Compound, Symmetry, System, Theory, Result
UBi2O6, P-3m1, "(0001) biaxial strain, ε = +0.5%", r²SCAN, theoretical smallest direct gap 2.043 eV
Sc2GaAlN4, I-4, -, r²SCAN, lattice constant a 4.691 Å; lattice constant c 9.150 Å; density 4.003 g/cm³; mean distance to the nearest neighbour 1.963 Å; shortest distance from Ga to its first shell of neighbours 1.975 Å; longest distance from Ga to its first shell of neighbours 1.975 Å
Sr2HfTiO6, P4/mmm, at 7.5 GPa, B1WC, onset of strong absorption (10 per μm) 4.587 eV; reflectance at 589 nm 13.04 %; refractive index at 589 nm 2.130; extinction coefficient at 589 nm 0.000; refractive index at 193 nm 1.942; extinction coefficient at 193 nm 0.614
La4GeZrO10, Amm2, -, HSE06, theoretical band gap 4.6 eV
HfTi3CrC5, R3m, "-2.25% equibiaxial strain in (0001), other strain components zero", SCAN+rVV10, theoretical band gap 0.0 eV
cubic perovskite cesium manganese trichloride, -, -, HSE06, theoretical band gap 5.5 eV
Fe6PtPdAg2, P4mm, -, HSE06, theoretical band gap 0.0 eV
MgNi2O4, I41/a, antiferromagnetic order between adjacent (001) planes, PBEsol, magnetic moment 0.0 μB/atom
In4GaScAs6, Pmm2, -, r²SCAN, density 5.147 g/cm³; mean distance to the nearest neighbour 2.580 Å; lattice constant a 4.263 Å; lattice constant b 12.85 Å; lattice constant c 6.028 Å; mean distance from the As site to its 4 nearest neighbours 2.616 Å
Zr2CoNiSi2, C2/m, "ε_[100] = -1.5%, uniaxial", r2SCAN+SOC, theoretical band gap 0.0 eV
WIrCo2, Cmcm, -, PET-OMat-S (machine-learned potential), lowest optical phonon at the zone centre (negative if imaginary) 91.14 cm⁻¹
GaSe, F-43m, -, r²SCAN, density of states within about 0.2 eV of the Fermi level 0.751 states/eV per atom; mean Fermi velocity 4.156 10⁵ m/s; energy relative to the I4/mmm structure 225.8 meV/atom